Simulation summary

CdSb2 (space group P21/c) by perturbation theory (r²SCAN) → electronic permittivity, as AMSET was given it 13.3
kesterite Cu2ZnSiS4 (space group I-4), (110) surface by r²SCAN → surface energy 0.71 J/m²
Mg20SiAs12 (space group Im-3) by HSE06 → calculated band gap 1.36 eV
Li4PdH4 (lithium palladium hydride) (space group I4/m) by r²SCAN → volume 8.9 Å³ per atom